Simulation summary

[LDA] PbSr3S4 in P4/mmm (remark: doubtful): ε(0) = 33.2
[GGA-PBEsol] Pb3SnO6 in R-3, +1% uniaxial strain along [11-20]: ε(0) = 48.6
[GGA-PBEsol] Cs2LiAlCl6 in Fm-3m: ε(0) = 16.2
[r²SCAN] BeCu2S4Si in #121: ε(0) = 8.6